Simulation summary

- SiH2I2* → SiH2I* + I* elementary reaction on Si-terminated CoSi2 ((111) facet) with an I precoverage of 6.3 per nm², surface cell area 1.12 nm²: optB88-vdW//rev-vdW-DF2 (remark: the same calculation in rev-vdW-DF2 missed its lab check on clean surfaces' barriers; the layer has a lower arrangement that the search missed; a lower path may have been missed) activation energy from the adsorbed reactant 1.26 eV, transition-state energy relative to the gas-phase reactant 0.64 eV
- the reaction 27/2 ScSi(s) + Sc(acac)3(g) → 2 Sc2O3(s) + 21/2 ScH2(s) + 27/2 SiC(s) + 3/2 C(s), acac: acetylacetonate: rev-vdW-DF2 (remark: this method missed its lab check, putting depositions too far uphill) electronic energy of reaction -24.90 eV, reaction free energy ΔG(T = 200 °C, pi = 1 bar for each gas) -23.74 eV, reaction free energy ΔG(T = 300 °C, pi = 1 bar for each gas) -23.03 eV, reaction free energy ΔG(T = 400 °C, pi = 1 bar for each gas) -22.34 eV
- the aqueous cleavage of the Si-O bond of SiH2(GeH3)-OH (a cluster model of SiGe) by HF, 3 further explicit waters, etchant at 1 mol/L, associative path: ωB97M-V/SMD//B3LYP-D4 (remark: this method missed its lab check; no saddle was found, so a constrained structure stands in for it) electronic energy of the silicon–oxygen bond cleavage transition state (TS3) referenced to the infinitely separated reactants -34.0 kJ mol⁻¹
- substitutional H at the Rh site 2.3 Å below the Al/Rh-terminated RhAl(110) surface, H in a side position in the vacancy, including vacancy formation: rev-vdW-DF2 z(H) − z(top atoms of clean surface) -2.10 Å, H displacement from the ideal lattice site 1.31 Å, shortest H–Rh distance 1.65 Å, Bader effective charge of H -0.42 e, largest shift in a host atom's position 0.13 Å
- adsorbate-free (100) surface of Si0.5Ge0.5 with p(2×2)-ordered tilted dimers, C atom (in C8H13Pt; bonded to H and 2 C, and to Si of the surface) of reacted Pt(MeCp)Me3 (split into C8H13Pt (on Ge and Si) and CH3 (on Si)), adsorbed at an areal density of 0.82/nm²: r2SCAN ΔSCF on r2SCAN+rVV10 geometries (remark: not checked against measurements; one random arrangement of the alloy; other products may be lower) core-level C 1s binding-energy shift (relative to C bonded to H, 2 C and Pt in gaseous Pt(MeCp)Me3, a mean over 2 such atoms) -0.79 eV, initial-state part of the C 1s shift (relative to C bonded to H, 2 C and Pt in gaseous Pt(MeCp)Me3, a mean over 2 such atoms) 0.82 eV, final-state (screening) part of the C 1s shift (relative to C bonded to H, 2 C and Pt in gaseous Pt(MeCp)Me3, a mean over 2 such atoms) -1.61 eV
- α-cristobalite SiO2(101) slab terminated by 2.4 Me3SiO and 2.4 OH groups per nm² of surface, Mo atom (bonded to 5 Cl, and to O of the surface) of intact adsorbed MoCl5, adsorbed at an areal density of 0.61/nm²: r2SCAN ΔSCF on r2SCAN+rVV10 geometries (remark: not checked against measurements; one of several forms of this termination; less sure, as electrons probably drifted into a level that the hole pulls down; about the mean of a spin-split line; functionals disagree widely; less sure for a transition metal in a compound) core-level Mo 3d5/2 binding-energy shift relative to Mo bonded to 6 C in gaseous hexacarbonylmolybdenum 2.45 eV, final-state (screening) part of the Mo 3d5/2 shift (relative to Mo bonded to 6 C in gaseous hexacarbonylmolybdenum) -1.15 eV
- a-GaZnO (Ga:Zn = 2:1), O atom (neighbours Ga at 1.81 Å (which has 4 O), Ga at 1.91 Å (5 O), Zn at 1.99 Å (4 O)), quenched sample no. 4, free of defects, convolved with a 1 eV broadening function, energies calibrated on the observed peak of ZnO: LAK with a full core hole on r2SCAN geometries (remark: not checked against measurements; a learned potential made the glass) O K-edge XAS peak cross-section (1st of 4 peaks) 1.01 Mb, O K-edge absorption cross section at the 2nd of 4 peaks 0.99 Mb, σ_peak (O K-edge XAS, peak 3 of 4) 0.75 Mb, σ_abs at the 4th of 4 O K-edge maxima 0.57 Mb
- H adatom on Al-terminated Al3Ta(110) at an H precoverage of 21.5 nm⁻², surface cell area 1.4 nm²: rev-vdW-DF2 (remark: the layer rearranges into a higher form than its reference, and a lower one may exist; the layer is metastable) adsorbate net charge from Bader charge analysis -0.82 e, ΔWF on adsorption 0.04 eV, highest unscaled harmonic adsorbate frequency ω_max 1175 cm-1
- bare Pd(111), ordered monolayer of the thiol C8H18S (R-SH → RS* + ½ H2, R = octyl), 5.09 molecules per nm², 1 per cell: BEEF-vdW on rev-vdW-DF2 geometries (remark: this kind of calculation missed its lab check; r2SCAN+rVV10's magnetism here may be an artefact; such changes were mostly too negative) work function shift relative to the uncoated surface -1.78 eV
- a-InZnO (In:Zn = 5:1), O atom (bonded to 4 In; 3.18 Å from the defect) at an O vacancy holding one H (charge +1; as H on metal; the missing O was bonded to 1 In and 2 Zn; nearest metals Zn at 1.8 Å, Zn at 1.9 Å, In at 2.0 Å, In at 3.2 Å and In at 3.7 Å): LAK on r2SCAN geometries (remark: such values missed their lab check; a learned potential made the glass) ¹⁷O NMR quadrupolar coupling parameter C_Q -1.86 MHz
- non-crystalline Si4O5N2, reaction Si-O + HCl → Si-Cl + H-O of one molecule with one Si-O bond, one representative site, d(Si–O) = 1.61 Å, ∠Si–O–Si = 167°, attacked Si bound to 2 O + 2 N, leaving O to 2 Si: PBE0-D3(BJ) on r2SCAN+rVV10 geometries (remark: a learned potential made the glass) theoretical supercell bandgap at the Γ point prior to insertion of the molecule 6.07 eV, theoretical cell bandgap at the Γ point with the molecule adjacent, prior to reaction 6.14 eV, theoretical supercell band gap at Γ in the product state 6.13 eV
- wurtzite GaN (P63mc), pair made of In on the Ga site and Mn on the Ga site, charge -1, spin 5/2, about Cs symmetry, nucleus: Ga with 4 N at 1.90 to 1.96 Å, 3.18 Å from the atom with the most spin, mean of 2 alike: PBEsol on HSE06 geometries e²qQ/h for ⁶⁹Ga -12.1 MHz, spin-up minus spin-down electron count in the atom's Voronoi cell 0.015 electrons
- defect complex of an oxygen vacancy and an added fluorine atom near the a-SiO2/a-InGaZnO4 heterointerface, 0.1 Å into the a-SiO2 from interface 2: r2SCAN meta-GGA (remark: one site in one model; a nearby site is lower; a lower state of another sort isn't counted; not checked against measurements) Eb(F) at EF = EV of a-InGaZnO4 (vs. free F atom, Eb > 0 means bound) 5.44 eV, binding energy with respect to atomic F (positive = exothermic binding) at EF = EV + Eg/2 of amorphous InGaZnO4 6.20 eV
- gas-phase abstraction Si(CH3)3(N(CH3)2) + Br → Si(CH3)3(N(CH2)(CH3)) + HBr: PBE0-D3(BJ)//ωB97X-D3(BJ) ΔrH(298 K) 7.0 kJ mol⁻¹
- hydroxylated bixbyite In2O3(111), with 3.4 bridging OH per nm², adsorbed product of the step O-H* + WF6 → O-WF5* + HF, coverage 0.56 per nm²: r2SCAN on r2SCAN+rVV10 geometries (remark: the product may have lower forms) adsorbate-induced VL shift vs. the surface before adsorption 0.72 eV
- Si(111):Cl with a single Cl on every topmost Si atom, C atom (in CH3; bonded to 3 H, and to Si of the surface) of reacted AlMe2(OiPr) (split into C4H10AlClO (with Cl from the slab, with no bond to the surface) and CH3 (on Si)), adsorbed at an areal density of 0.87/nm²: r2SCAN ΔSCF on r2SCAN+rVV10 geometries (remark: not checked against measurements; other products may be lower) ΔEB(C 1s) relative to gaseous Me2AlOiPr (reference C bound to 3 H and Al) -0.64 eV, initial-state part of the C 1s shift (relative to C bonded to 3 H and Al in gaseous AlMe2(OiPr)) 1.48 eV, final-state (screening) part of the C 1s shift relative to C bonded to 3 H and Al in gaseous AlMe2(OiPr) -2.12 eV
- a shorted capacitor of polar (Pca21) HfO2 (001) between Ti-ended TiN(111) electrodes, 8 cation planes thick, rock-salt TiN strained to fit the film, abrupt single-domain model, polarization counted from cubic fluorite, polarized from bottom to top, with one O moved from the film's outermost layer into the electrode at the top interface, one per 79 Å², neutral cell: r2SCAN+rVV10 (remark: not checked against measurements; an electrode reconstructed; the defect may be spread over several sites) defect-induced Bader electron gain of the bottom electrode's own atoms 0.09, defect-to-top-electrode electron transfer (Bader, electrode atoms only) -0.20, q_Bader of the moved O -1.47 e, depth of the moved O beyond the electrode's first metal plane 1.19 Å
- TiAl (P4/mmm), free-standing 1.85 nm thick (111) film, indices of the four-atom cell, 8 atomic layers, 300 K, current along [1-10]: RPBE on rescaled r2SCAN geometries (remark: not checked against measurements; a lower magnetic state may have been missed; functionals differ widely on its moments) ballistic conductance per unit width 12.3 G₀/nm, Sharvin conductance per unit cross section GSh/A 0.508 ×10¹⁵ S/m², ballistic G/A as a fraction of the bulk value 0.603, bulk-normalized conductivity (CRTA, same τ as bulk) 0.429, ratio of majority-spin to total ballistic conductance 47 %
- gaseous AlI3, name: aluminium triiodide: binary-encounter-Bethe (BEB) theory on G0W0 levels//ωB97X-D3(BJ) (remark: not checked against measurements) electron energy at the ionization cross section maximum 52 eV
- hydroxylated monoclinic HfO2(-111) slab carrying 2.3 bridging and 2.3 terminal OH groups per square nanometer, band of the C-H stretch of CH3 bonded to C (the higher in wavenumber of 2 such; one mode per cell) at the reacting site after the step O-H* + AlEt3 → O-AlEt2* + C2H6, cell area 1.3 nm²: r2SCAN+rVV10 (remark: the product may have lower forms) mean bond length ⟨r⟩ of the stretching bonds 1.095 Å, Cartesian IFC between the bonded atoms in the bond direction 29.2 eV/Å²
- reaction Al(CH3)2(Cp)* → Al(CH3)2* + (Cp)* on Al-terminated Ni2Al3(10-11): rev-vdW-DF2 (remark: this method missed its lab check; an adsorbate's ring lies on the surface, and has nearly left its metal) activation energy from the adsorbed reactant 0.08 eV
- cubic ordered Mg0.25Zn0.75Se (P-43m), interstitial Ta, ordered phase of the alloy: G₀W₀@r2SCAN + r2SCAN relaxation energies (remark: a lower state may be missing; spin-orbit coupling matters here, and is left out; less sure for a partly filled d or f shell; a charge may not be stable; an unsure finite-size correction; the host's gap may be too narrow; not converged with the cell's size; not checked against measurements) transition level (5+/4+) above Ev 0.32 eV
- gas-phase abstraction reaction of ScBr3 with SiCl3 to give ScBr2 and SiBrCl3: PW6B95-D3(BJ) on a saddle from the learned potential OrbMol-v2 (remark: not checked against measurements; DFT didn't confirm this saddle) E_elec(TS) − E_elec(separated reactants) on the doublet surface -45.2 kJ mol⁻¹
- a-Si:H supercell of composition H12Si108 (hydrogen atomic fraction 10%), reaction Si-Si + CH3OH → Si-OCH3 + H-Si of one molecule with one Si-Si bond, at one 2.43 Å bond picked for a low product, with the attacked Si bonded to 4 Si, and the leaving Si to 4 Si at angles of 62°, 91° and 119° to the bond: PBE0-D3(BJ) on r2SCAN+rVV10 geometries (remark: the same calculation in r2SCAN+rVV10 missed its lab check on reaction energies; a learned potential made the glass; some cells of the glass have a lower form) reaction energy relative to the gas-phase molecule and the pristine glass (negative = exothermic) -1.49 eV